First-principles data

r2SCAN run on 4H-SiC (space group P6₃mc, hexagonal) finished: magnetic moment = 0.0 μB per atom
r2SCAN+rVV10 run on tetragonal Ba₄OF₆ (space group P4₂/nmc, tetragonal) finished: magnetic moment = 0.0 μB per atom
r2SCAN run on tetragonal Ga₄CoGd₂Ge₂ (space group I4/mmm, tetragonal) finished: magnetic moment = 0.0 μB per atom
r2SCAN run on Ag11CuV12F72 (space group C2/m) (remark: the magnetic order is undecided) finished: magnetic moment = 0.0 μB per atom
r2SCAN run on orthorhombic In₅Zr₂Mg (space group Pbam, orthorhombic) finished: magnetic moment = 0.0 μB per atom
HSE06 run on beta-Mo₂ZrO₈ finished: magnetic moment = 0.0 μB per atom
r2SCAN run on Nb3GaC2 (space group P63/mmc) finished: magnetic moment = 0.0 μB per atom
r2SCAN run on tetragonal RhHf₅Sb₂ (space group I4/mcm, tetragonal) (remark: the magnetic order is undecided) finished: magnetic moment = 0.1 μB per atom
r2SCAN run on monoclinic Ta₁₆GaSc₁₅O₆₄ (space group C2, monoclinic) finished: magnetic moment = 0.0 μB per atom
r2SCAN run on tetragonal Cu₄Zr₃Ge₆ (space group I4/mmm, tetragonal) finished: magnetic moment = 0.0 μB per atom
r2SCAN run on monoclinic Ga₃Pt₈La₃ (space group C2/m, monoclinic) finished: magnetic moment = 0.0 μB per atom
r2SCAN run on orthorhombic SnSrO₃ (space group Pnma, orthorhombic) finished: magnetic moment = 0.0 μB per atom
r2SCAN+U run on NiHfF6 (space group R-3) finished: magnetic moment = 0.0 μB per atom
PBEsol run on cubic Al₂PdLi (space group Fm-3m, cubic) finished: magnetic moment = 0.0 μB per atom
LDA run on atokite (SnPd₃) finished: magnetic moment = 0.0 μB per atom
r2SCAN run on LiIrO3 (space group Pmma) finished: magnetic moment = 0.0 μB per atom
r2SCAN run on Sr2ZnN2 (space group I4/mmm) finished: magnetic moment = 0.0 μB per atom
r2SCANh run on corundum-type In₂O₃ finished: magnetic moment = 0.0 μB per atom
HSE06 run on monoclinic Al₂Ag₂TeS₃ (space group C2, monoclinic) finished: magnetic moment = 0.0 μB per atom
HSEsol run on Bi2NiO6 (space group P42/mnm) finished: magnetic moment = 0.0 μB per atom
r2SCAN+rVV10 run on Zr5Sb3Se (space group P63/mcm) finished: magnetic moment = 0.0 μB per atom
r2SCAN run on monoclinic Mn₈Sr₈LiNa₇H₄₈ (space group Cm, monoclinic) (remark: the magnetic order is undecided) finished: magnetic moment = 0.2 μB per atom
r2SCAN run on monoclinic Nb₃KO₈ (space group P2₁/m, monoclinic) finished: magnetic moment = 0.0 μB per atom
r2SCAN run on tetragonal PtPd₃₁La₁₆B₃₂C₁₆ (space group I-42m, tetragonal) finished: magnetic moment = 0.0 μB per atom
r2SCAN run on monoclinic IrSbSe₄ (space group C2/m, monoclinic) finished: magnetic moment = 0.0 μB per atom
r2SCAN+rVV10 run on trigonal In₂MgTb₃ (space group P-3m1, trigonal) (remark: 4f moments left out) finished: magnetic moment = 0.0 μB per atom
r2SCAN run on monoclinic UY₅N₆ (space group C2/m, monoclinic) (remark: the magnetic order is undecided) finished: magnetic moment = 0.1 μB per atom
r2SCAN run on orthorhombic Mo₃Y₂O₁₂ (space group Pba2, orthorhombic) finished: magnetic moment = 0.0 μB per atom
r2SCAN run on hexagonal Rh₆SrSi₄ (space group P-6m2, hexagonal) finished: magnetic moment = 0.0 μB per atom
r2SCAN run on tetragonal Zn₂Au₆Pd (space group P4₂/mnm, tetragonal) finished: magnetic moment = 0.0 μB per atom
r2SCAN run on hexagonal AlZr₄C₃ (space group P6₃/mmc, hexagonal) finished: magnetic moment = 0.0 μB per atom
HSE06 run on tetragonal Ti₃Sr₄O₁₀ (space group I4/mmm, tetragonal) finished: magnetic moment = 0.0 μB per atom